TiY2LaLiO7 in P2_1, (111) slab by DFT-r2SCAN => surface energy per unit area 1.03 J/m2